Computed values

crystal	symmetry	method	remark	mixing energy relative to TiCu4 and TiAl4 in the I4/m structure [meV per atom]
Cu2Al2Ti	R-3m, No. 166	GGA-PBEsol	doubtful: the cell and its end members may not have kept one structure	-25.07
Cu3AlTi	R3m, No. 160	MACE-MPA-0 (machine-learned potential)	doubtful: the cell and its end members may not have kept one structure	-28.37
CuAl3Ti	Cm, No. 8	r²SCAN	doubtful: it includes the strain energy of another functional's geometry	10.33